r2SCAN gives P at the (10-13)[1-210] symmetric tilt grain boundary in hcp Ru (substituting for Ru 3.6 Å from the boundary plane, one solute atom per 0.67 nm²) (remark: this method missed its lab check) a solute segregation energy, referenced to a substitutional site in bulk Ru (negative values favour segregation) of 0.01 eV.